DFT results

According to DFT-PBE, Ca3AsPO8 (space group R3m) has an electron effective mass m* of 0.50 mₑ.
According to DFT-PBEsol, orthorhombic Ba2O6TaTi (space group Cmmm) has a lattice constant a of 8.065 Å, a lattice constant b of 8.070 Å and a c-axis lattice parameter of 4.035 Å.
According to DFT-PBE, trigonal Al3As2P(11-20) (space group P3m1) (6.0 Å thick film) has a VBM depth below vacuum of 5.42 eV.
According to HSE06@PBE, trigonal AgBr2K(10-10) (space group P-3m1) (11.0 Å thick film) has a conduction band minimum below the vacuum level of 2.99 eV.
According to DFT-PBE, the (100) surface of CdHg4Se5 (space group I-4m2) (6.6 Å film) has a mean nearest-neighbour (NN) spacing of 2.650 Å, an extent of the slab's atomic coordinates along the surface normal of 4.792 Å and a closest atom–atom distance of 2.623 Å.
According to DFT-PBE, FeB-type SiTi(001) (space group Pnma) (12.4 Å thick film) (remark: doubtful: it includes the strain energy of another functional's geometry) has a surface energy σ of 2.43 J/m2.
According to DFT-PBEsol, the (11-20) surface of InGaS3 (space group R3c) (9.5 Å film) has a mean nearest-neighbour (NN) spacing of 2.341 Å, an extent of the slab's atomic coordinates along the surface normal of 9.421 Å and a closest atom–atom distance of 2.238 Å.
According to DFT-HSE06, a sheet of Cl3Cr has a maximum local spin moment of 2.750 μB.
At the DFT (LDA) level, orthorhombic ordered Hf0.25Ti0.75NCl (space group Cmm2) (remark: doubtful: it includes the strain energy of another functional's geometry) shows a heat of formation of -2.13 eV atom⁻¹.
At the vdW-DF-cx level, tetragonal CoRuSi2 (space group P4/mmm) (remark: doubtful: it includes the strain energy of another functional's geometry) shows a heat of formation of -0.51 eV atom⁻¹.
At the PBE+D3(BJ) level, W-site Fe (Fe_W) (next to 4 S and 2 Se) in monoclinic ordered WS1.5Se0.5 (space group C2/m) (1 out of 8) shows a total spin magnetic moment of the cell of 2 μB and a maximum local spin moment of 1.771 μB.
According to PET-OMAD-S (machine-learned potential), V substituting for W (site 2 of 4) in W4Ge3Si5 (space group Cm) (1 in 12) has a substitution energy E_sub of -0.55 eV.
At the DFT-PBEsol level, TaVNbTe6 (space group Cm) shows an average volume per atom of 24.9 Å^3/atom.
According to MACE-MPA-0 (machine-learned potential), triclinic HfS2Se2Sn (space group P1) has an average volume per atom of 22.5 Å^3/atom.
At the DFT-PBE level, a neutral Lu antisite on the Ni site (Lu_Ni) in cubic LuNi4Sn (space group F-43m) (24-site supercell, all Δμ = 0 relative to the elemental phases) shows a formation energy E_f of 1.21 eV.
At the DFT-PBE level, the (100) surface of baddeleyite-type TiO2 (space group P21/c) (9.4 Å film) shows a conduction band minimum below the vacuum level of 5.27 eV. In experiments on TiO2 (phase not stated), the electron affinity is 3.9 eV.
According to DFT-r2SCAN, hexagonal P2Se3Y4 (space group P-6m2) has a crystal density of 4.463 g/cm3, a mean nearest-neighbour (NN) spacing of 2.811 Å, a lattice constant a of 8.496 Å, a c-axis lattice parameter of 3.895 Å and a mean interatomic distance between phosphorus and its 6 nearest neighbouring atoms of 3.132 Å.
According to LAK, orthorhombic MgN2Si(010) (space group Pna21) (16.2 Å thick film) has a VBM depth below vacuum of 5.74 eV.
According to DFT-PBEsol, cubic AlMn2Ta(110) (space group Fm-3m) (4.2 Å thick film) has a surface energy σ of 2.62 J/m2.
At the PBE+U level, cubic ordered SrZr0.25Ti0.75O3 (space group Im-3m) (remark: doubtful: it includes the strain energy of another functional's geometry) shows an energy of mixing ΔE_mix (reference states: SrTiO3 and SrZrO3, both in space group Pm-3m) of 7.819 meV/atom.
According to PET-OMat-S (machine-learned potential), zircon-type HfO4Si(110) (9.2 Å thick film) has a surface energy σ of 1.22 J/m2.
At the DFT-PBE level, the (11-20) surface of CdHgSe2 (space group P3m1) (8.7 Å film) shows a VBM depth below vacuum of 5.53 eV.
According to r2SCAN+D3(BJ), MgCdZn2O4 (space group Pm) (remark: doubtful: it includes the strain energy of another functional's geometry) has an energy of mixing ΔE_mix (reference states: CdZnO2 and MgZnO2, both in space group Pmc21) of 18.52 meV/atom.
According to DFT-PBEsol, triclinic ordered Sn0.5Si0.25Ge0.25O2 (space group P1) has a heat of formation of -1.79 eV atom⁻¹.